DFT results

Crystal; Symmetry; Functional; Result
trigonal Ba2NF; P-3m1, #164; r2SCAN + spin-orbit coupling; "valence spin splitting 0.00 meV; valence spin splitting coefficient α 0.00 eV Å; conduction spin splitting 0.00 meV; conduction spin splitting coefficient α 0.00 eV Å"
tetragonal intermetallic Y5InAl2; I4/mcm, #140; DFT (r2SCAN); "mean Bader charge (Y) 1.35 e; mean Bader charge (In) -2.61 e; mean Bader charge (Al) -2.05 e"
SrCuF6; R-3m; DFT (r2SCAN); "permittivity at 633 nm (ε1) 3.6; permittivity at 633 nm (ε2) 2.2"
rhombohedral rubidium lithium aluminum hydride Rb2LiAl3H12; R-3m, #166; DFT (r2SCAN); energy of formation -0.3 eV per atom
monoclinic cesium sodium yttrium bromide Cs2NaYBr6; P2_1/c, #14; r2SCAN+rVV10; "mean Bader charge (Cs) 0.87 e; mean Bader charge (Na) 0.87 e; mean Bader charge (Y) 2.09 e; mean Bader charge (Br) -0.78 e"
PdAu14In; Amm2; DFT (r2SCAN); "nearest neighbours (Au–Au) 2.87 Å; nearest neighbours (Pd–In) 2.88 Å"
monoclinic bismuth zinc cobalt oxide BiZnCoO5; P2_1/c, #14; r2SCAN+U; "energy above hull 152 meV/atom; density 6.29 g/cm³; formation energy with spin-orbit coupling -1.083 eV/atom"
MgHg2CdS4; I-42m; GW (G0W0 from r2SCAN); "calculated least direct gap 1.93 eV; quasiparticle weight at valence top 0.75; quasiparticle weight at conduction bottom 0.79; calculated band gap with spin-orbit coupling 1.92 eV; calculated least direct gap with spin-orbit coupling 1.92 eV"